Task: estimate the HSE06 result for a neutral Si vacancy (V(Si)) (next to 1 Co, 3 Ni, 3 Pt and 3 Si) in CoNiPtSi₃ (R3m) (24 atoms per supercell).
Answer: electronic DOS in a window of about ±0.4 eV centered on the Fermi energy 0.359 states/eV per atom

Q: What does r2SCAN+SOC give for a C-for-N substitution (C(N)) (site 3 of 4) in N₈Ti₅Zr₃ (R3̄m) (C doping level: 12.5%)?
A: The electronic DOS in a window of about ±0.4 eV centered on the Fermi energy is 0.361 states/eV per atom.